First-principles data

Formula, Space group, System, Theory, Remark, Defect formation energy [eV]
MnFeBr4, R-3m, "neutral hydrogen interstitial defect (H_i), 24-atom cell, chemical potentials of the pure elements", rVV10, "doubtful: the cell, or its vacuum, may be too small for this result", 0.94
ordered In0.75Ga0.25P0.75As0.25, P3m1, "neutral phosphorus monovacancy (V_P) (next to 4 In), 32-atom cell, chemical potentials of the pure elements", r²SCAN, doubtful, 2.70
Cd7STe6, R3m, "neutral tellurium monovacancy (V_Te) (site 5 of 6), 42-atom cell, chemical potentials of the pure elements", DFT-LDA, doubtful: it includes the strain energy of another functional's geometry, 2.99
LaCu5, F-43m, "neutral hydrogen interstitial defect (H_i), 24-atom supercell, La-rich conditions", SevenNet-l3i5 (machine-learned potential), -, -0.29
SiO2, Cmc21, "neutral O vacancy (site 1 of 5), 24-atom cell, O-rich", LAK, doubtful: it includes the strain energy of another functional's geometry, 5.39
ordered PbS0.5Se0.5, Cm, "neutral sulfur monovacancy (V_S) (site 2 of 3), 36-atom cell, chemical potentials of the pure elements", HSE, doubtful: it includes the strain energy of another functional's geometry, 2.25
SrLa3Rh8, R3m, "neutral lanthanum monovacancy (V_La) (next to 1 La, 12 Rh and 3 Sr), 36-atom cell, chemical potentials of the pure elements", r²SCAN, -, 2.94
YbRh2Si2, I4/mmm, "neutral Rh vacancy, 25-atom cell, from the pure elements", r²SCAN, -, 3.09
Pb5S2Se3, C2/m, "neutral Pb vacancy (next to 3 S and 3 Se), 30-atom cell, from the pure elements", mBEEF, doubtful: it includes the strain energy of another functional's geometry, 2.09
Ag3In7Sn2, P3m1, "neutral hydrogen interstitial defect (H_i), 36-atom cell, chemical potentials of the pure elements", r²SCAN, doubtful: it includes the strain energy of another functional's geometry, 0.83
MgCo6Zn6, Immm, "neutral cobalt monovacancy (V_Co) (site 1 of 2), 26-atom cell, chemical potentials of the pure elements", SevenNet-l3i5 (machine-learned potential), -, 0.70
Pt5Cu, Cmmm, "neutral platinum monovacancy (V_Pt) (site 1 of 3), 36-atom supercell, Pt-rich conditions", MACE-MPA-0 (machine-learned potential), -, 1.26
Ga6Al2N3As5, P1, "neutral N vacancy (site 1 of 3), 32-atom cell, from the pure elements", mBEEF, doubtful: it includes the strain energy of another functional's geometry, 1.75
Pt6Ga8Si, R-3, "neutral platinum monovacancy (V_Pt), 30-atom cell, chemical potentials of the pure elements", SevenNet-0 (machine-learned potential), doubtful: it relaxed to a cell whose proportions differ from the given one's by over 8%, 1.70
NaCaLuH6, P-6, "neutral sodium-on-lutetium antisite defect (Na_Lu), 54-atom cell, chemical potentials of the pure elements", r²SCAN, -, 7.31
PdSe, R3m, "neutral palladium-on-selenium antisite defect (Pd_Se), 30-atom supercell, Se-rich conditions", mBEEF, doubtful: it includes the strain energy of another functional's geometry, 1.93